First-principles data

Calculations on PrPd5Al2 (I4/mmm) with DFT (r2SCAN) yield an electrical resistivity at 300 K of 11.8 uOhm cm.
Calculations on SrMg2Pt2 (I4/mmm) with DFT (r2SCAN) yield an electrical resistivity at 300 K of 7.8 uOhm cm.